compound & symmetry & case & functional & remark & result \\
\hline
NaBrF$_2$ & R-3m, No. 166 & -3.6% biaxial (0001) strain at constant perpendicular cell length & hybrid DFT (HSE06) & - & average nearest-neighbor distance 2.060 Å; min. Na–1NN distance 2.337 Å; longest Na bond length in the first coordination shell 2.337 Å \\
Ta$_2$Ni$_5$Pd$_5$ & Pmmm, No. 47 & - & MS-PBEl & - & optical reflectivity at a wavelength of 589 nm 59.66 %; 589 nm refractive index 3.853; extinction coefficient at 589 nm 3.829; 193 nm refractive index 1.157; extinction coefficient at 193 nm 2.119 \\
SrY2F8 & P4/mmm & - & DFT (r2SCAN) & doubtful & hole eff. mass (directional harmonic avg.) 2.728 m₀ \\
Pb$_3$In$_2$O$_6$ & I4/mmm, No. 139 & - & hybrid DFT (HSE06) & - & calculated E$_g$ 2.23 eV \\